tetragonal AlTa₂W₂ (I4/mmm, no. 139) / PET-OMat-S (machine-learned potential) / volume: 16.8 Å³ per atom
orthorhombic Al₄As₃P (Amm2, no. 38) / GFN1-xTB (tight binding) / volume: 21.5 Å³ per atom
C2N2 (Pbca), at 1 GPa / HSE06+D3 / lowest optical phonon at the zone centre (negative if imaginary): 48.38 cm⁻¹
rhombohedral B₂BaBi₂O₇ (R32, no. 155) / r2SCAN / volume: 14.5 Å³ per atom
tetragonal PdRh₂Zn₃ (P4/mmm, no. 123) / HSE06 / formation energy: -0.63 eV per atom
MgScInSi (Pmmm) / PBEsol / bulk modulus: 72 GPa
zinc blende CoN, uniaxial [110] strain of -4.5%, laterally clamped / r2SCAN / lowest optical phonon at the zone centre (negative if imaginary): 675.7 cm⁻¹
zircon O₄ScV, pressure: 4 GPa / HISS / lowest optical phonon at the zone centre (negative if imaginary): 102.8 cm⁻¹
Ag2Al2S2TeSe (P1) / PBEsol / calculated band gap: 1.28 eV
LiLuSeTe (P3m1) / PET-MAD-S 1.6 (machine-learned potential) / shear modulus (Hill average): 12.08 GPa / Young's modulus (Hill average): 32.74 GPa / elastic constant C11: 79.36 GPa / elastic constant C12: 22.64 GPa / elastic constant C13: 20.87 GPa / elastic constant C33: 56.89 GPa
NaBrF2 (P63/mmc), at 8 GPa / DD-RSH-CAM / calculated smallest direct gap: 5.105 eV
orthorhombic AlNbO₄ (Cmmm, no. 65) / AM05 / mean electron effective mass: 0.85 electron masses
tetragonal CdCo₂P₂ (I4/mmm, no. 139), biaxial ε∥ = +1.5%, (100) plane / MACE-MPA-0 (machine-learned potential) / volume: 13.7 Å³ per atom
tetragonal CdMgTe₂ (P4̄m2, no. 115), biaxial ε∥ = +1.5%, (001) plane / PET-MAD-S 1.6 (machine-learned potential) / energy relative to the unstrained cell: 1.360 meV/atom / mean in-plane stress, positive in tension: 0.440 GPa
triclinic Cs₂O₅S₂ (P1, no. 1) / r2SCAN (remark: doubtful) / mean electron effective mass: 3.06 electron masses
rhombohedral OSc₃ (R3̄c, no. 167) / LDA / volume: 16.6 Å³ per atom